First-principles data

Compound & Symmetry & Theory & Relative spectral weight of the magnetic ions at the poorer edge of that gap [%] \\
\hline
La2 Ni1 O6 Zn1 & R-3, no. 148 & r2SCAN+DMFT at 600 K & 0.00 \\
MnWO4 & P2/c & PBEsol+DMFT at 600 K & 2 \\
Ni9 O10 Zn1 & P-1, no. 2 & r2SCAN+DMFT at 600 K & 0.00 \\
Ca1 Co2 O4 & I4$_1$/a, no. 88 & PBEsol+DMFT at 600 K & 72 \\